Simulation summary

Task: estimate the G0W0 from r2SCAN result for NaCl-type BaO (geometry optimized with r2SCAN).
Answer: calculated energy band gap 3.8 eV
In experiments on it, the band gap is 4.2 eV (single crystal).

Task: estimate the G0W0 from r2SCAN result for ZrSiO4 (I41/amd) (on the r2SCAN structure).
Answer: calculated energy band gap 7.3 eV
In experiments on it, the band gap is 6.5 eV (body-centred tetragonal, approximate experimental value).

Task: estimate the PBE0 result for CsHgSe3Y (Cmcm).
Answer: calculated energy band gap 3.0 eV
When it is measured, the band gap is 2.54 eV (orthorhombic, single crystal, (001) face, measured on (001) crystal face).

Task: estimate the B3LYP result for CeN (Fm-3m).
Answer: calculated energy band gap 0.7 eV
When it is measured, the band gap is 0 eV (a metal, no gap).